| Crystal | Space group | System | Functional | Remark | DOS within ~0.4 eV of E_F [states/eV per atom] |
|---|---|---|---|---|---|
| tantalum nickel arsenide (TaNi₇As₂) | I4/mmm | neutral tantalum-on-nickel antisite (TaNi) (12-fold site), cell size N_atoms = 50 | vdW-DF2 | - | 0.616 |
| Sn₂GeSi₂ | P-1 | bismuth on the tin site (BiSn) (next to 1 Ge, 2 Si and 1 Sn), 1 out of 12 | optB88-vdW | - | 0.175 |
| Nb3MoNi2Cu2 | P4mm | - | HISS | - | 0.610 |
| tantalum niobium vanadium nitride (Ta₂NbVN₄) | Pmm2 | - | hybrid DFT (HSE06) | - | 0.041 |
| intermetallic PtNi₃CuAl₃ | P4mm | rhodium on the platinum site (RhPt), 1 out of 4 | TM | - | 0.443 |
| ZrTe2 | P63mc | As substituting for Te (site 2 of 2), 1 in 16 | rev-vdW-DF2 | doubtful: the average over energy may be far from the value at the Fermi level itself, and can even change the other way | 0.325 |
| LaScAl4 | C2/m | neutral Sc-on-La antisite, 36-atom cell | rSCAN | - | 0.546 |
| aluminum titanium carbide (Al₄Ti₂C₅) | R-3m | neutral carbon monovacancy (VC) (next to 3 Al and 3 Ti), cell size N_atoms = 33 | OFR2 | - | 0.206 |